Computed values

compound, symmetry, system, functional, remark, result
Al₃Ta, "I4/mmm, #139", "substitutional Ta on the Al sublattice paired with a single Al vacancy, D0₂₂ phase", r2SCAN + transition-state theory with r2SCAN vibrations, this method missed its lab check on diffusion in compounds, log10 of the defect diffusion coefficient along the c axis in cm²/s at 300 °C -18.3
gas-phase ion-pair formation e⁻ + Ta(O)H(OiPr)2 → Ta(O)H(OiPr)⁻ + OiPr⁺ (rearranged) + e⁻, -, -, PBE0-D3(BJ)//ωB97X-D3(BJ), not checked against measurements, 0 K thermochemical limit for the reaction 9.99 eV
clean α-Al₂O₃(0001), -, "surface Al atom (bonded to 3 O, and to N of the adsorbate; 0.3 Å above the adsorbate-free surface's top heavy atom; one of 2 alike) beside intact adsorbed ZrCp(NMe2)3, coverage = 0.73/nm2", PBEsol ΔSCF on r2SCAN+rVV10 geometries, "its lab check passed, but had no case like this; partly dissociated, with a bond stretched by over 18%; its calibration, in a metal, may not carry over; at best metastable, as a reacted form is lower", "Al 2p3/2 core-level binding energy (CLBE, from the surface's pre-adsorption vacuum level, aligned to one measured peak) 77.95 eV"
a-In–Ga–Zn–O with cation ratio In:Ga:Zn = 3:1:2, -, "In atom (bonded to 4 O at 2.04 to 2.14 Å), defect-free, melt-quenched sample 5", LAK on r2SCAN geometries, "such values missed their lab check, which had only other elements; a learned potential made the glass; the sign means little, as η is near 1", quadrupole coupling constant C_Q of ¹¹⁵In 284 MHz
a 4-layer stack of MoSe2 in AbA CaC BcB CbC stacking, -, "sites lettered from the bottom, anions in capitals", HSE06 on r2SCAN+rVV10 geometries, not checked against measurements, contribution of layer 1 from the bottom to the conduction band minimum 6 %; contribution of layer 2 from the bottom to the conduction band minimum 24 %; contribution of layer 3 from the bottom to the conduction band minimum 46 %; contribution of layer 4 from the bottom to the conduction band minimum 24 %
Au (single atom) / free-standing 1L h-BN with tetravacancy (1 B + 3 adjacent atoms missing), -, saddle-point geometry for through-sheet diffusion, r2SCAN+rVV10, -, d⊥ from the sheet mid-plane 0.78 angstrom; QTAIM charge of Au -0.64 e; Au magnetic moment (Hirshfeld) 0.44 Bohr magnetons; net spin magnetization 1 Bohr magnetons; closest Au–B distance 2.06 angstrom; energy required to deform the sheet 1.33 eV
CuAu-ordered Ga₀.₅Al₀.₅As, "P-4m2, #115", "molybdenum at the aluminum position, ordered alloy", DD-RSH-CAM, -, FWHM at room temperature of the luminescence from hole capture by a centre of charge 0 0.28 eV
"Er-substituted GaN in the layered hexagonal phase, kept flat, with Er at 4.17% cation-site occupancy", -, "unstressed, disorder represented by a single Ga₄₆Er₂N₄₈ quasirandom cell", r2SCAN, not checked against measurements, energy above the wurtzite phase 461.3 meV per formula unit
dissociation of adsorbed CH₃C(C)C(C)CH₃ into adsorbed CH₃C(C)C(C)CH₂ and H on Ru(0001), -, -, RPBE//rev-vdW-DF2, -, activation barrier relative to the adsorbed reactant 0.99 eV
gaseous BH2Br, -, -, PBE0-D3(BJ), -, d(B-H) 1.19 angstrom; d(B-Br) 1.89 angstrom
SiC, F-43m, "in tension along [111], other stresses relaxed", r2SCAN, -, elastic strain energy per atom under a tensile strain of 15% 299.9 meV per atom; elastic strain energy per atom under a tensile strain of 17.5% 375.8 meV per atom
gas-phase dissociation GeMe2Cl⁺ → GeMe2 + Cl⁺, -, -, ωB97M-V//ωB97X-D3(BJ), not checked against measurements; a structure keeps a stray imaginary mode, fragmentation energy at 0 K 9.20 eV
a free-standing (111) film of 5 cation layers cut from polar orthorhombic (Pca21) Hf0.5Zr0.5O2, -, "polar axis c, Hf and Zr in alternate planes, with 4 HF taken up on each face per 45 Å² cell", r2SCAN+rVV10, not checked against measurements, average bond length of 3-fold coordinated O at the positive polar surface 2.11 angstrom; average Bader charge of 3-fold coordinated O on the positive polar surface -1.31 e; average bond length of 4-fold coordinated O at the positive polar surface 2.19 angstrom; average Bader charge of 4-fold coordinated O on the positive polar surface -1.34 e; mean metal–H₂O distance for H₂O bonded to 1 metal atom at the positive polar face 2.32 angstrom; mean Bader charge of H₂O ligands bound to 1 cation on the face at the positive end of the polarization 0.06 e
clean Si0.25Ge0.75(001)-2×1, -, "band of the Si-H stretch of SiH bonded to two Ge and Si (one mode per cell) at the reacting site after the step SiH4(g) → SiH3* + H* (at the two atoms of one dimer (bare Si and bare Si)), in-plane cell area of 2.5 nm²", rev-vdW-DF2, the product may have lower forms, ν̃_harm 2065 1/cm
amorphous indium gallium oxide with an atomic In:Ga ratio of 1:1, -, "In atom (neighbours O at 2.05, 2.10, 2.17, 2.17 and 2.26 Å; nearest metal Ga at 3.27 Å; 2.71 Å from the defect) at interstitial H (charge +1; as a hydroxyl; nearest metals In at 2.7 Å, In at 2.7 Å, In at 2.9 Å, Ga at 2.9 Å and In at 3.0 Å)", LAK on r2SCAN geometries, "such values missed their lab check, which had only other elements; a learned potential made the glass", quadrupole coupling constant C_Q of ¹¹⁵In 205 MHz; ηQ 0.87
free pair of neutral cobalt and gold atoms, -, "CM-frame energies, classical scattering off the repulsive wall of the lowest electronic state found", scalar-relativistic PBE0, not checked against measurements, transport cross section at 100 eV 4.41 Å²; transport cross section at 300 eV 2.81 Å²; transport cross section at 1000 eV 1.61 Å²; transport cross section at 3000 eV 0.904 Å²
"Si(100)(2×1)-F, one F atop each dimer atom", -, "etch step F2(g) → F (on a further Si) + F (on its neighbour Ge and a further Si), with the surface's Ge-Si parted (the first reaction of F2 near the Si-Ge back bond of (*Ge)2SiF2; once the site has reacted with 1 F2; Ge in place of two of the site's Si neighbours), surface area of 1.18 nm² per cell", transition-state theory on rev-vdW-DF2//r2SCAN+rVV10, r2SCAN+rVV10 missed its lab check on barriers; another bond may react more easily; the saddle may be that of another motion, "log10 of the rate per vacant site in s⁻¹ for barrier crossing from the gas phase, 1 Torr and 25 °C 3.8; log10 of the rate per vacant site in s⁻¹ for barrier crossing from the gas phase, 1 Torr and 250 °C 3.6; log10 of the rate per vacant site in s⁻¹ for barrier crossing from the gas phase, 1 Torr and 600 °C 3.7"
F⁻ production by DEA to gas-phase CrF₄ with CrF₃ as the neutral fragment, -, -, r2SCAN-D4//ωB97X-D3(BJ), not checked against measurements, 0 K thermochemical limit for the reaction 1.07 eV
β-Si3N4(0001) with 6.0 NH2 and 6.0 NH per nm², -, "O atom (in C4H8O; bonded to C, and to Si of the surface) of reacted butanal (turned into C4H10NO (with NH2 from the slab, on Si)), coverage 0.67 per nm²", r2SCAN+rVV10, other products may be lower, d_O-C 1.40 angstrom; O–Si bond length to the surface 1.66 angstrom; Δz above the uppermost heavy atom of the adsorbate-free surface -0.1 angstrom
gas-phase dissociation HfCl3(NMe2) → HfCl2(NMe2) + Cl, -, -, CCSD(T)//ωB97X-D3(BJ), not checked against measurements, ΔE_diss(0 K) 5.27 eV
polar orthorhombic (Pca21) HfO2 with Ti on 6.25% of the cation sites, -, "(001) film at -1% biaxial strain, one quasi-random Hf30Ti2O64 cell, single domain, axis 1 the long one and 3 along the polarization as counted from fluorite", LDA, not checked against measurements, elastic constant C44 96 GPa; elastic constant C55 104 GPa; elastic constant C66 152 GPa
gas-phase reaction SiH3(NEtMe) → SiH4 + MeN=CHMe, -, -, PBE0-D3(BJ), not checked against measurements, reaction enthalpy ΔHr at T = 298 K 121.7 kJ/mol; ΔS of reaction at T = 298 K and p = 1 bar 138 J/(mol K)
Ta_W substitutional defect in amorphous WSi₂, -, average over sites, RPBE on r2SCAN geometries, not checked against measurements; a learned potential made the glass; sites were chosen for an easy hop of the host's atom, "binding energy to a neighboring W vacancy (positive = attractive) -0.10 eV; Em into a neighbouring V_W 1.74 eV; Q − Q_self for the vacancy hop, with W as the self-diffusing atom (barrier difference less binding) -0.40 eV"
amorphous AlOF, -, "reaction AlH2* + F* + SiH4(g) → AlH3* + SiH3F(g) at a top Al atom (originally bonded to 4 F and 2 O), in a rebuilt form of the surface, 1.39 nm² cell", RPBE//r2SCAN+rVV10, not checked against measurements; a state may be metastable; one site of one small amorphous model, energy of reaction for ligand uptake 1.88 eV
a-In–Ga–Zn–O with cation ratio In:Ga:Zn = 4:1:1, -, "O atom (neighbours Ga at 1.83 Å (which has 5 O), Zn at 1.94 Å (5 O), Zn at 2.10 Å (5 O), In at 2.17 Å (6 O)), pristine structure from quench run 2, 1 eV line broadening, absolute energy scale set by the measured peak of ZnO", r2SCAN with half a core hole, not checked against measurements; a learned potential made the glass, "O K-edge XANES peak height (absolute cross section, peak 1 of 4) 0.86 Mb; cross section at the 2nd of 4 maxima in the O K-edge NEXAFS 0.89 Mb; σ_abs at the 3rd of 4 O K-edge peaks 0.73 Mb; photoabsorption cross-section σ at O K-edge peak 4 of 4 1.09 Mb"
GaN, P63mc, "ordered alloy with Fe on 1 of 8 Ga sites, wurtzite structure, neutral Ga7FeN8 cell of symmetry P3m1, in tension along [0001], other stresses relaxed", r2SCAN, -, true axial stress σt under 1% tensile strain 3.38 GPa; true axial stress σt under 2.5% tensile strain 8.45 GPa; true axial stress σt under 5% tensile strain 16.4 GPa; true axial stress σt under 7.5% tensile strain 23.6 GPa; true axial stress σt under 10% tensile strain 29.5 GPa; true axial stress σt under 12.5% tensile strain 33.4 GPa
Si₃N₄ on polar Al₀.₂₅Ga₀.₇₅N surfaces, -, N atom (bonded to 3 Si at 1.71 to 1.83 Å; 6.3 Å from the defect's centre; 5.7 Å into the amorphous Si3N4 from the interface at the metal face (0001) of Al0.25Ga0.75N) at interstitial H (charge +1; 1.5 Å into the amorphous Si3N4 from the interface at the metal face (0001) of Al0.25Ga0.75N) in a stack, HSE06 ΔSCF, atoms' shifts narrowly missed their lab check; one small model of the interface; includes this model's interface dipole, N 1s binding energy shift referenced to the average in the interior of defect-free Al₀.₂₅Ga₀.₇₅N 0.43 eV
Te-site Ge in free-standing 2H-MoTe₂ single layer, -, -, HSE06, not checked against measurements, formation energy when neutral (from diamond-structure Ge and solid Te) 1.66 eV
RhF_ad → Rh_ad + F_ad on RhAl (110) (Al/Rh termination), -, -, r2SCAN+rVV10//rev-vdW-DF2, the same calculation in rev-vdW-DF2 missed its lab check, activation barrier relative to the adsorbed reactant 0.35 eV
"Si₀.₅Ge₀.₅(100)-(2×1), with one H on each dimer atom", -, "etch step (*Ge)(*GeH)(*Si)SiH + H2O(g) → (*Ge)(*Si)SiH(OH) + *GeH2 (H2O breaking the Si-Ge dimer bond), 1.22 nm² cell, Si site starting with bonds of 1.49 Å to H, 2.36 Å to another Si, and 2.40 and 2.45 Å to Ge", ωB97M-V//r2SCAN+rVV10, not checked against measurements; one random arrangement of the alloy, "reactant adsorption energy before reaction (negative means binding) -0.19 eV; reaction energy with the separated reactants as the zero of energy -0.79 eV; ΔE (separated reactants → product, best site) -0.81 eV"
H⁻ production by DEA to gas-phase InH₃(OH₂) with InH₂(OH₂) as the neutral fragment, -, -, r2SCAN-D4//ωB97X-D3(BJ), not checked against measurements, 0 K thermochemical limit for the reaction 2.32 eV
gaseous AlMe2(NiPr2), -, name: (diisopropylamido)dimethylaluminium, binary-encounter-Bethe (BEB) theory on Hartree-Fock orbitals with an ωB97M-V threshold, not checked against measurements, total EI cross section (8 eV) 0.0307 Å²; total EI cross section (10 eV) 0.429 Å²; total EI cross section (12 eV) 1.03 Å²; total EI cross section (15 eV) 3.11 Å²; total EI cross section (20 eV) 9.23 Å²; total EI cross section (30 eV) 18.1 Å²